First-principles data

DFT (r2SCAN) predicts that palladium replacing aluminum (Pd_{Al}) in rhombohedral perovskite LaAlO₃ has a distance from the Pd atom to its nearest neighbour, O (charge -3) of 2.04 Å and a displacement of the Pd atom from the lattice site (charge -3) of 0.98 Å.